First-principles data

Within DFT (PBE), wurtzite zinc(II) oxide [P6_3mc] (+1.2% uniaxial strain along [0001]) is found to have a lowest zone-center optical phonon frequency (negative if imaginary) of 92.66 cm⁻¹.
Within PET-OMat-S (machine-learned potential), tetragonal Fe2MnNi9 [P4/mmm] is found to have a lowest zone-center optical phonon frequency (negative if imaginary) of 113.1 cm⁻¹.
tetragonal ordered MgS0.5Se0.5 [P4/mmm] (+0.75% uniaxial strain along [110]) was studied in DFT (PBEsol), where its lowest zone-center optical phonon frequency (negative if imaginary) equals 88.62 cm⁻¹.
tetragonal ordered Al0.5Ga0.5Bi [P4/mmm] was studied in DFT (PBEsol), where its lowest zone-center optical phonon frequency (negative if imaginary) equals -43.24 cm⁻¹.
Within PET-MAD-S 1.6 (machine-learned potential), trigonal zinc silicon nitride [P3m1] (+1% biaxial strain in the (11-20) plane) is found to have a lowest zone-center optical phonon frequency (negative if imaginary) of 179.4 cm⁻¹.
orthorhombic Cd2MgO4Sn [Pmm2] was studied in MACE-MPA-0 (machine-learned potential), where its lowest zone-center optical phonon frequency (negative if imaginary) equals 53.49 cm⁻¹.
3C-germanium carbide (+3.6% uniaxial strain along [111], other dimensions held) was studied in DFT (r2SCAN), where its lowest zone-center optical phonon frequency (negative if imaginary) equals 617.2 cm⁻¹, its ⟨ε∞⟩ equals 7.835, its long-wavelength index of refraction (isotropic average) equals 2.799 and its refractive index difference ne − no equals 0.114.
B1 lead(II) selenide (-1.6% uniaxial strain along [110]) was studied in PET-MAD-S 1.6 (machine-learned potential), where its lowest zone-center optical phonon frequency (negative if imaginary) equals 42.53 cm⁻¹.
cubic lead hafnate [Pm-3m] was studied in DFT (PBEsol), where its lowest zone-center optical phonon frequency (negative if imaginary) equals -111.5 cm⁻¹.
Within DFT (PBEsol), fluorite-type Al2Cu [Fm-3m] is found to have a lowest zone-center optical phonon frequency (negative if imaginary) of 267.4 cm⁻¹.
Within DFT (PBE), cubic Al2CdPd [Fm-3m] is found to have a lowest zone-center optical phonon frequency (negative if imaginary) of 40.80 cm⁻¹.
Ti3AlN [Pm-3m] (+2% uniaxial strain along [110]) was studied in SevenNet-l3i5 (machine-learned potential), where its lowest zone-center optical phonon frequency (negative if imaginary) equals 156.4 cm⁻¹.
cubic CuMg3O4 [Pm-3m] was studied in SevenNet-0 (machine-learned potential), where its lowest zone-center optical phonon frequency (negative if imaginary) equals 170.8 cm⁻¹.
BAs [P63/mmc] (+0.5% biaxial strain in the (0001) plane) was studied in r²SCAN+rVV10, where its lowest zone-center optical phonon frequency (negative if imaginary) equals 27.69 cm⁻¹.
rhombohedral CoNi2Pt [R-3m] was studied in PET-OMat-S (machine-learned potential), where its lowest zone-center optical phonon frequency (negative if imaginary) equals 73.75 cm⁻¹.
Within PET-MAD-S 1.6 (machine-learned potential), CuPt-ordered InAs0.5Sb0.5 is found to have a lowest zone-center optical phonon frequency (negative if imaginary) of 38.70 cm⁻¹.
cubic Mg4N4Sn [P-43m] was studied in PET-OMAD-S (machine-learned potential), where its lowest zone-center optical phonon frequency (negative if imaginary) equals 188.4 cm⁻¹.
cubic lead(II) fluoride [Fm-3m] (-1.5% biaxial strain in the (111) plane) was studied in DFT (PBEsol), where its lowest zone-center optical phonon frequency (negative if imaginary) equals 108.2 cm⁻¹, its ⟨ε∞⟩ equals 3.413, its long-wavelength index of refraction (isotropic average) equals 1.847 and its refractive index difference ne − no equals -0.005. In experiments on unstrained PbF2 (CaF2 type, Fm-3m), the refractive index is 1.767 (at 589 nm). In experiments on unstrained PbF2 (fluorite, Fm-3m), the electronic permittivity is 2.9 (approximate value).
Within DFT (r2SCAN), rutile titania [P4_2/mnm] (-0.75% biaxial strain in the (001) plane) is found to have a lowest zone-center optical phonon frequency (negative if imaginary) of 82.78 cm⁻¹.
Within EAM (force field), rhombohedral Al2Cu3Pt3 [R-3m] (remark: doubtful: it relaxed to a cell whose proportions differ from the given one's by over 8%) is found to have a lowest zone-center optical phonon frequency (negative if imaginary) of 42.98 cm⁻¹.
Within PET-OMat-S+D3(BJ) (machine-learned potential), Mo4SSe4Te3 [P3m1] is found to have a lowest zone-center optical phonon frequency (negative if imaginary) of 18.04 cm⁻¹.
monoclinic Al2As3In4P3 [Cm] was studied in DFT (PBEsol), where its lowest zone-center optical phonon frequency (negative if imaginary) equals 42.84 cm⁻¹.
orthorhombic tungsten tetraboride [Immm] (+1.5% biaxial strain in the (001) plane, other dimensions held) was studied in MACE-MPA-0 (machine-learned potential), where its lowest zone-center optical phonon frequency (negative if imaginary) equals 216.2 cm⁻¹.
rhombohedral AsBrMg2 [R3m] was studied in vdW-DF, where its lowest zone-center optical phonon frequency (negative if imaginary) equals 43.50 cm⁻¹.